First-principles data

La₂Co₂BC₃ in P1, No. 1
functional: MACE-MPA-0 (machine-learned potential)
V/N: 13.8 Å³ per atom

Ti₂Ta₂Ru₃Cu (112̄0) surface in R3m, No. 160, thickness t = 6.6 Å
functional: r2SCAN+D3(BJ)-ATM
calculated bandgap: 0.00 eV

Pd2Sn4Sb in R-3m, (0001) surface, 9.5 Å film
functional: r2SCAN meta-GGA
D(E) averaged from about 0.2 eV below to about 0.2 eV above E_F: 0.464 states/eV per atom

HfMoAs in P31m, No. 157, Ga_As (9-fold site), 1 in every 9 substituted
functional: GGA-PBEsol
D(E) averaged from about 0.4 eV below to about 0.4 eV above E_F: 0.580 states/eV per atom

Mg₂PdAl (0001) surface in P6₃/mmc, No. 194, thickness t = 12.9 Å
functional: r2SCAN+SOC
remark: doubtful
D(E) averaged from about 0.2 eV below to about 0.2 eV above E_F: 0.328 states/eV per atom

HfZr₂O in Pnna, No. 52, Zrᵢ (q = 0), 32 atoms per supercell, pure elements as reference
functional: r2SCAN meta-GGA
defect formation energy: 4.34 eV

Ba₄NiO₆ in R3̄c, No. 167, Niᵢ (q = 0), supercell size: 44 atoms
functional: r2SCAN+rVV10
net spin magnetization integrated over the cell: 4 μB
maximum spin magnetic moment on a single atom: 1.367 μB

Hf₃PtS₈ in P2/m, No. 10, sheet, layer number N = 1
functional: TASK
conduction band minimum below the vacuum level: 4.90 eV

ordered K₀.₅Na₀.₅TlO (0 1 0) surface in Cm, No. 8, thickness t = 3.5 Å
functional: GGA-PBEsol
IP: 3.38 eV

ordered MoSe₀.₅Te₁.₅ in Pm, No. 6
functional: r2SCAN+D3(BJ)
lattice constant a: 6.300 Å
cell parameter along the b axis: 3.410 Å
lattice parameter c: 6.960 Å
ρ_calc: 7.261 g/cm3
average distance from each atom to its closest neighbor: 2.641 Å
angle β between the conventional lattice vectors a and c: 90.89 degrees

ordered In₀.₃₇₅Ga₀.₂₅Al₀.₃₇₅As in P222, No. 16
functional: DD-PBE0
calculated largest energy gap near the Fermi level: 1.081 eV
calculated HOMO-LUMO gap: 1.081 eV

ordered Ru₃Al₂Si₀.₅Ge₀.₅ in C2/m, No. 12
functional: TM
remark: doubtful: it includes the strain energy of another functional's geometry
mixing enthalpy with respect to Cmmm Ru₃Al₂Si and Cmmm Ru₃Al₂Ge: 2.670 meV atom⁻¹

ordered Hg₀.₂₅Zn₀.₇₅S₀.₇₅Se₀.₂₅ (112̄0) surface in R3m, No. 160, thickness t = 9.8 Å
functional: HISS
IP: 6.72 eV

Mn3Ni2 in P4/mmm
functional: HSE06 hybrid DFT
D(E) averaged from about 0.2 eV below to about 0.2 eV above E_F: 0.156 states/eV per atom
spin polarization ratio near the Fermi energy: 60.52 %
maximum spin magnetic moment on a single atom: 4.097 μB

Ta2Ru3Al in P4/mmm
functional: GGA-PBEsol
D(E) averaged from about 0.2 eV below to about 0.2 eV above E_F: 0.775 states/eV per atom

Ti₈C₂N₃ (1 1 0) surface in C2/m, No. 12, thickness t = 15.3 Å
functional: r2SCAN meta-GGA
work function φ: 3.33 eV